DFT results

DFT-HSE06 run on Rb4Fe2S5 (P-1), (01-1) surface, ending in Rb over 2 Rb, from the bulk band edges finished: electron affinity = 1.7 eV
DFT-HSE06 run on schiavinatoite (NbBO4), (112) surface plane, O termination above O and NbB, from the bulk band edges finished: electron affinity = 4.6 eV
DFT-HSE06 run on SnBe2SiP4(110) surface (I-4, No. 82), BeSnP2 termination above P, from the bulk band edges finished: electron affinity = 4.0 eV
DFT-HSE06 run on CsHSi2O5(001) surface (Pnma, No. 62), half a layer of H termination above Cs, from the bulk band edges finished: electron affinity = 0.1 eV
DFT-r2SCAN run on K4B10O19H4(100) surface (C2/c, No. 15), H termination above half a layer of O, B, K, half a layer of O, O and O, from the bulk band edges finished: electron affinity = -0.2 eV
r²SCAN+rVV10 run on ordered MgTe0.75Se0.25(001) surface (P-4m2, No. 115), half a layer of Mg termination above Te, Mg, Te, Mg and Se, from the bulk band edges finished: electron affinity = 3.1 eV
r²SCAN+rVV10 run on InSeF(100) surface (C2/m, No. 12), Se termination above F, from the bulk band edges finished: electron affinity = 4.8 eV
DFT-r2SCAN run on SmEr3S6 (P21/m), (30-1) surface, ending in S over 2 S, S and 2 S, from the bulk band edges (remark: 4f levels left out) finished: electron affinity = 5.0 eV
DFT-r2SCAN run on SnCdCu2SeS3(20-1) surface (Cm, No. 8), CdSnS2 termination above Cu2SeS, from the bulk band edges finished: electron affinity = 4.9 eV
DFT-HSE06 run on SnAg2TeSe2(100) surface (Cmc21, No. 36), AgSe termination above SnTe, from the bulk band edges finished: electron affinity = 4.8 eV
DFT-r2SCAN run on Cr4InAuS8(311) surface (F-43m, No. 216), half a layer of S termination above S, S and In, from the bulk band edges finished: electron affinity = 5.0 eV
DFT-HSE06 run on Sr5Ge2N6 (C2/c), (110) surface, ending in N over Sr, GeN, Sr, N and Sr, from the bulk band edges finished: electron affinity = 0.6 eV